First-principles data

L12 CrPd3 (Pm-3m), neutral H interstitial, 32-atom cell; HSE06; cell spin magnetic moment 0.000 μB; largest single-site spin moment (m_max) 3.735 μB
MgZn2WO6 (R3), neutral Zn vacancy (6-fold site), 40-atom cell; optB88-vdW; cell spin magnetic moment 0.003 μB; largest single-site spin moment (m_max) 0.000 μB
LaRhGa4SiGe (P4mm); HSE06; average volume per atom 18.6 Å³ per atom
MgY4In3, (100)-oriented film, ≈10-Å-thick layer, film plane {110} in the underlying cubic frame, outermost In exchanged for Ga; HSE06; D(E) averaged from about 0.2 eV below to about 0.2 eV above E_F 0.577 states/eV per atom
Hf4CuAg3Ge8 (I-42m); GAM; theoretical band-gap energy 0.00 eV
TiTaNb3C4 (Cm); r2SCAN; calculated density 8.386 g/cm³; average nearest-neighbor distance ⟨d_NN⟩ 2.095 Å; lattice parameter a 9.915 Å; b 4.475 Å; lattice parameter c 7.003 Å; conventional-cell β 134.9 deg
HfCo4Ge6 (001) surface (I-42m), film thickness 12.8 Å; r2SCAN; theoretical band-gap energy 0.00 eV
MgAg8Sn2 (C2/m); WC (remark: doubtful: it includes the strain energy of another functional's geometry); ΔH_f -0.07 eV atom⁻¹